{"formula": "triclinic Cl4 H4 N4", "sg": "P-1", "xc": "r²SCAN+rVV10", "mass density [g/cc]": 1.78, "signed distance to the hull of all other phases (positive above) [meV/atom]": 389, "cohesive energy [eV atom⁻¹]": 2.86}
{"formula": "CuMn2F6", "sg": "P-1", "xc": "HSE06", "bandgap calculated with the HSE06 hybrid functional [eV]": 3.12}
{"formula": "monoclinic Fe1 Ni1 O5 V1", "sg": "C2/c", "xc": "PBE+U", "magnetization M [μB/atom]": 0.00}
{"formula": "cubic C2 Li1 Ni6 Sc1", "sg": "Fm-3m", "xc": "PBE", "mass density [g/cc]": 6.38, "signed distance to the hull of all other phases (positive above) [meV/atom]": 53, "cohesive energy [eV atom⁻¹]": 5.15, "DOS at the Fermi level [per eV per atom]": 1.17}
{"formula": "monoclinic Au3 Bi2 K3", "sg": "C2/m", "xc": "HSE06", "calculated bandgap energy [eV]": 1.22}
{"formula": "orthorhombic Be1 Li1 O4 P1", "sg": "Pna21", "xc": "G0W0@r²SCAN", "lowest direct E_g^QP (G0W0 from r2SCAN) [eV]": 10.28, "smallest vertical gap minus band gap by single-shot GW on r2SCAN orbitals [eV]": 0.08}
{"formula": "IrTeI", "sg": "F-43m", "xc": "rev-vdW-DF2", "magnetization M [μB/atom]": 0.00}
{"formula": "orthorhombic Li1 Na1 S1", "sg": "Pnma", "xc": "G0W0@r²SCAN", "offset of the lowest direct bandgap above the fundamental bandgap in one-shot GW before excitonic corrections [eV]": 0.00}
{"formula": "orthorhombic Ir1 S1 Sb1", "sg": "Pca21", "xc": "HSE06", "calculated minimum direct band gap [eV]": 2.34}
{"formula": "orthorhombic Na1 O3 Rb1 Ti1", "sg": "Cmcm", "xc": "HSE06", "calculated bandgap energy [eV]": 5.32}
{"formula": "rhombohedral Al2 C3 Ta3 Ti2", "sg": "R-3m", "xc": "r2SCAN", "mass density [g/cc]": 8.99, "cohesive energy [eV atom⁻¹]": 7.07, "DOS at the Fermi level [per eV per atom]": 0.33}
{"formula": "hexagonal Co3 Ge2 Sc3 Si1", "sg": "P-62m", "xc": "r2SCAN", "volume per atom [A^3/atom]": 15.3}
{"formula": "tetragonal Bi1 Mg2 Rb2 Sb1", "sg": "P4mm", "xc": "rev-vdW-DF2", "heat of formation [eV atom⁻¹]": -0.57}
{"formula": "K2RuTaO6", "sg": "Fm-3m", "xc": "r²SCAN+rVV10", "volume per atom [A^3/atom]": 12.1}
{"formula": "rhombohedral P1 Te2 Zr2", "sg": "R-3m", "xc": "r²SCAN+rVV10", "magnetization M [μB/atom]": 0.00}
{"formula": "tetragonal Ag3 Al1 Li1 Mg1", "sg": "I4/mmm", "xc": "r2SCAN", "rigidity modulus [GPa]": 32, "Young modulus [GPa]": 85}
{"formula": "Tl2Hg3O4", "sg": "C2/c", "xc": "HSE06", "calculated bandgap energy [eV]": 1.53}
{"formula": "monoclinic As1 F6 Li3", "sg": "C2/m", "xc": "r2SCAN", "mass density [g/cc]": 2.99, "signed distance to the hull of all other phases (positive above) [meV/atom]": 45}
{"formula": "tetragonal Bi1 Li1 O8 W2", "sg": "I-4", "xc": "HSE06", "magnetization M [μB/atom]": 0.00}
{"formula": "monoclinic B2 Be1 O4", "sg": "Pm", "xc": "r2SCAN", "mass density [g/cc]": 3.18, "cohesive energy [eV atom⁻¹]": 6.44}
{"formula": "orthorhombic Fe1 Ho1 O3", "sg": "Pnma", "xc": "r²SCAN+U", "remark": "4f moments left out", "magnetization M [μB/atom]": 0.00, "expt.": "saturation moment per atom 0.0082 μB (orthoferrite, in a saturating field, weak ferromagnetic moment of canted antiferromagnet)"}
{"formula": "Cu2CrSnS4", "sg": "I-42m", "xc": "r2SCAN", "heat of formation [eV atom⁻¹]": -0.48}
{"formula": "TlCaHfF7", "sg": "Cmcm", "xc": "r2SCAN", "volume per atom [A^3/atom]": 16.2}
{"formula": "paramelaconite (Cu4O3)", "xc": "r²SCAN+rVV10", "magnetization M [μB/atom]": 0.00}